DFT results

r2SCAN shifted to the HSE06 gap gives Al1 Li5 S4 [#11] a refractive index n (λ → ∞) of 2.02, a high-frequency relative permittivity of 4.10, an index of refraction at 589 nm of 2.08, a birefringence in the long-wavelength limit of 0.030, a Δn(589 nm) of 0.036 and an Abbe number V$_d$ of 26.